DFT results

r2SCAN meta-GGA gives La3Ni3Zn [#63] (relaxed using the r2SCAN functional, a the shortest axis and c the longest) a ballistic conductance per unit area across the (001) plane of 0.340 ×10¹⁵ S/m², a ballistic conductance per unit area across the (100) plane of 0.441 ×10¹⁵ S/m², a ballistic conductance per unit area across the (010) plane of 0.292 ×10¹⁵ S/m², a ballistic conductance per unit area across the (110) plane of 0.424 ×10¹⁵ S/m², a ballistic conductance per unit area across the (101) plane of 0.438 ×10¹⁵ S/m² and a ballistic conductance per unit area across the (011) plane of 0.328 ×10¹⁵ S/m². r2SCAN meta-GGA predicts that Ba5Ga5Pb [#187] (after r2SCAN structural relaxation) has a ballistic conductance per unit area across the (0001) plane of 0.157 ×10¹⁵ S/m², a ballistic conductance per unit area across the (10-10) plane of 0.194 ×10¹⁵ S/m², a ballistic conductance per unit area across the (11-20) plane of 0.206 ×10¹⁵ S/m² and a ballistic conductance per unit area across the (10-11) plane of 0.203 ×10¹⁵ S/m². r2SCAN meta-GGA predicts that KCu4Se3 [P4/mmm] (r2SCAN structure) has a ballistic conductance per unit area across the (001) plane of 0.105 ×10¹⁵ S/m², a ballistic conductance per unit area across the (100) plane of 0.285 ×10¹⁵ S/m², a ballistic conductance per unit area across the (110) plane of 0.270 ×10¹⁵ S/m², a ballistic conductance per unit area across the (101) plane of 0.271 ×10¹⁵ S/m² and a ballistic conductance per unit area across the (111) plane of 0.263 ×10¹⁵ S/m². r2SCAN meta-GGA gives CaAuAl [#62] (r²SCAN geometry, b < a < c setting) a ballistic conductance per unit area across the (001) plane of 0.358 ×10¹⁵ S/m², a ballistic conductance per unit area across the (100) plane of 0.310 ×10¹⁵ S/m², a ballistic conductance per unit area across the (010) plane of 0.406 ×10¹⁵ S/m², a ballistic conductance per unit area across the (110) plane of 0.390 ×10¹⁵ S/m², a ballistic conductance per unit area across the (101) plane of 0.348 ×10¹⁵ S/m² and a ballistic conductance per unit area across the (011) plane of 0.414 ×10¹⁵ S/m². LAK gives LiCaPb [P-6m2] (r2SCAN structure) a ballistic conductance per unit area across the (0001) plane of 0.190 ×10¹⁵ S/m², a ballistic conductance per unit area across the (10-10) plane of 0.217 ×10¹⁵ S/m², a ballistic conductance per unit area across the (11-20) plane of 0.223 ×10¹⁵ S/m² and a ballistic conductance per unit area across the (10-11) plane of 0.218 ×10¹⁵ S/m². LAK gives C14 Laves phase Na2Ba (after r2SCAN structural relaxation) (remark: a lower, magnetic state may exist) a ballistic conductance per unit area across the (0001) plane of 0.131 ×10¹⁵ S/m², a ballistic conductance per unit area across the (10-10) plane of 0.211 ×10¹⁵ S/m², a ballistic conductance per unit area across the (11-20) plane of 0.217 ×10¹⁵ S/m² and a ballistic conductance per unit area across the (10-11) plane of 0.207 ×10¹⁵ S/m². r2SCAN + SOC predicts that LaMg2Ni [#63] (after r2SCAN structural relaxation, unit cell with a < c < b) has a ballistic conductance per unit area across the (111) plane of 0.440 ×10¹⁵ S/m². LAK gives ScPt2In [Fm-3m] (r2SCAN structure) (remark: the lattice has imaginary phonons at 295 K in one or more functionals) a ballistic conductance per unit area across the (001) plane of 0.722 ×10¹⁵ S/m², a ballistic conductance per unit area across the (110) plane of 0.796 ×10¹⁵ S/m² and a ballistic conductance per unit area across the (111) plane of 0.844 ×10¹⁵ S/m². LAK predicts that BaCu2As2 [#139] (after r2SCAN structural relaxation) has a ballistic conductance per unit area across the (001) plane of 0.355 ×10¹⁵ S/m², a ballistic conductance per unit area across the (100) plane of 0.542 ×10¹⁵ S/m², a ballistic conductance per unit area across the (110) plane of 0.524 ×10¹⁵ S/m², a ballistic conductance per unit area across the (101) plane of 0.525 ×10¹⁵ S/m² and a ballistic conductance per unit area across the (111) plane of 0.522 ×10¹⁵ S/m². r2SCAN + SOC predicts that CsGa7 [R-3m] (r2SCAN structure) has a ballistic conductance per unit area across the (0001) plane of 0.0571 ×10¹⁵ S/m², a ballistic conductance per unit area across the (10-10) plane of 0.184 ×10¹⁵ S/m², a ballistic conductance per unit area across the (11-20) plane of 0.185 ×10¹⁵ S/m² and a ballistic conductance per unit area across the (10-11) plane of 0.181 ×10¹⁵ S/m². HSE06 hybrid DFT predicts that CoPtO2 [#166] (after r2SCAN structural relaxation) has a ballistic conductance per unit area across the (0001) plane of 0.0142 ×10¹⁵ S/m², a ballistic conductance per unit area across the (10-10) plane of 0.398 ×10¹⁵ S/m², a ballistic conductance per unit area across the (11-20) plane of 0.436 ×10¹⁵ S/m² and a ballistic conductance per unit area across the (10-11) plane of 0.394 ×10¹⁵ S/m². r2SCAN meta-GGA predicts that LaPd [#63] (after r2SCAN structural relaxation, unit cell with a < c < b) has a ballistic conductance per unit area across the (111) plane of 0.658 ×10¹⁵ S/m². DFT (PBEsol) predicts that La2Al3Ge4 [#64] (after r2SCAN structural relaxation, unit cell with a < c < b) has a ballistic conductance per unit area across the (001) plane of 0.242 ×10¹⁵ S/m², a ballistic conductance per unit area across the (100) plane of 0.340 ×10¹⁵ S/m², a ballistic conductance per unit area across the (010) plane of 0.168 ×10¹⁵ S/m², a ballistic conductance per unit area across the (110) plane of 0.328 ×10¹⁵ S/m², a ballistic conductance per unit area across the (101) plane of 0.330 ×10¹⁵ S/m² and a ballistic conductance per unit area across the (011) plane of 0.225 ×10¹⁵ S/m². DFT (PBEsol) gives L21 Cu2ZrAl (remark: not checked against measurements) a ballistic conductance per unit area across the (001) plane of 0.579 ×10¹⁵ S/m², a ballistic conductance per unit area across the (110) plane of 0.615 ×10¹⁵ S/m², a ballistic conductance per unit area across the (111) plane of 0.652 ×10¹⁵ S/m² and a ballistic conductance per area, mean over all planes of 0.619 ×10¹⁵ S/m². LAK gives NbRh [#123] (after r2SCAN structural relaxation) (remark: the lattice has imaginary phonons at 295 K in one or more functionals) a ballistic conductance per unit area across the (001) plane of 1.16 ×10¹⁵ S/m², a ballistic conductance per unit area across the (100) plane of 1.18 ×10¹⁵ S/m², a ballistic conductance per unit area across the (110) plane of 1.27 ×10¹⁵ S/m², a ballistic conductance per unit area across the (101) plane of 1.31 ×10¹⁵ S/m² and a ballistic conductance per unit area across the (111) plane of 1.33 ×10¹⁵ S/m². r2SCAN meta-GGA predicts that ScRhSi2 [#62] (r²SCAN geometry, b < a < c setting) has a ballistic conductance per unit area across the (111) plane of 0.242 ×10¹⁵ S/m². LAK predicts that HfNiSi [Pnma] (r2SCAN structure, axes b < a < c) has a ballistic conductance per unit area across the (111) plane of 0.0652 ×10¹⁵ S/m². DFT (PBEsol) gives V2CAs MAX phase (after r2SCAN structural relaxation) a ballistic conductance per unit area across the (0001) plane of 0.804 ×10¹⁵ S/m², a ballistic conductance per unit area across the (10-10) plane of 0.636 ×10¹⁵ S/m², a ballistic conductance per unit area across the (11-20) plane of 0.637 ×10¹⁵ S/m² and a ballistic conductance per unit area across the (10-11) plane of 0.643 ×10¹⁵ S/m². DFT (PBEsol) gives YPd [#63] (remark: not checked against measurements) a ballistic conductance per unit area across the (001) plane of 0.748 ×10¹⁵ S/m², a ballistic conductance per unit area across the (100) plane of 0.575 ×10¹⁵ S/m², a ballistic conductance per unit area across the (010) plane of 0.430 ×10¹⁵ S/m², a ballistic conductance per unit area across the (110) plane of 0.582 ×10¹⁵ S/m², a ballistic conductance per unit area across the (101) plane of 0.699 ×10¹⁵ S/m² and a ballistic conductance per unit area across the (011) plane of 0.704 ×10¹⁵ S/m². LAK gives Ru2B3 [#194] (after r2SCAN structural relaxation) a ballistic conductance per unit area across the (0001) plane of 0.354 ×10¹⁵ S/m², a ballistic conductance per unit area across the (10-10) plane of 0.502 ×10¹⁵ S/m², a ballistic conductance per unit area across the (11-20) plane of 0.533 ×10¹⁵ S/m² and a ballistic conductance per unit area across the (10-11) plane of 0.515 ×10¹⁵ S/m². HSE06 hybrid DFT predicts that michenerite (BiPdTe) (after r2SCAN structural relaxation) (remark: without dispersion, so weakly bound layers or chains may lie too far apart) has a ballistic conductance per unit area across the (001) plane of 0.355 ×10¹⁵ S/m², a ballistic conductance per unit area across the (110) plane of 0.331 ×10¹⁵ S/m² and a ballistic conductance per unit area across the (111) plane of 0.335 ×10¹⁵ S/m². r2SCAN + SOC gives CaNi2Si2 [#139] (remark: not checked against measurements) a ballistic conductance per unit area across the (001) plane of 0.638 ×10¹⁵ S/m², a ballistic conductance per unit area across the (100) plane of 0.824 ×10¹⁵ S/m², a ballistic conductance per unit area across the (110) plane of 0.792 ×10¹⁵ S/m², a ballistic conductance per unit area across the (101) plane of 0.823 ×10¹⁵ S/m², a ballistic conductance per unit area across the (111) plane of 0.804 ×10¹⁵ S/m² and a ballistic conductance per area, mean over all planes of 0.788 ×10¹⁵ S/m². DFT (PBEsol) gives LiMgPdSn [F-43m] (r2SCAN structure) a ballistic conductance per unit area across the (001) plane of 0.618 ×10¹⁵ S/m², a ballistic conductance per unit area across the (110) plane of 0.617 ×10¹⁵ S/m² and a ballistic conductance per unit area across the (111) plane of 0.642 ×10¹⁵ S/m². DFT (PBEsol) gives Ba2BiSb2 [#71] (relaxed using the r2SCAN functional, a the shortest axis and c the longest) (remark: without dispersion, so weakly bound layers or chains may lie too far apart) a ballistic conductance per unit area across the (111) plane of 0.286 ×10¹⁵ S/m².